DFT results

Calculations on a nanosheet of TiSnS$_3$Se (biaxial in-plane strain ε = +3%) with LDA yield an electronic DOS in a window of about ±0.2 eV centered on the Fermi energy of 0.198 states/eV per atom, a strain energy of 15.09 meV/atom and an avg. in-plane σ$_{2D}$ (tension > 0) of 2.174 N/m. Calculations on hexagonal MoReSe$_4$ [P-6m2, no. 187] (P = 3 GPa) with SCAN yield an electronic DOS in a window of about ±0.2 eV centered on the Fermi energy of 0.437 states/eV per atom.